{"formula": "O4PbV", "sg": "#15", "xc": "r2SCAN+U", "net moment [μB per atom]": 0.00}
{"formula": "GeHfO3", "sg": "#148", "xc": "r2SCAN", "net moment [μB per atom]": 0.00}
{"formula": "BeMg15P32SiSn15", "sg": "#81", "xc": "r2SCANh", "net moment [μB per atom]": 0.00}
{"formula": "BHLu16O55Zr15", "sg": "#6", "xc": "r2SCAN", "net moment [μB per atom]": 0.00}